formula	symmetry	system	method	height above the unrelaxed step edge [Å]	offset from the unrelaxed step edge towards the lower terrace [Å]	shortest Bi-Cu distance [Å]
Cu	Fm-3m	solute Bi on the (111) surface, unreconstructed, with the B step (close-packed, with a triangular microfacet), on the vicinal (332) surface with terraces 11.7 Å wide, one Bi per 7.6 Å of step, with Bi attached to the step as an adatom	PBEsol	0.20	2.28	2.69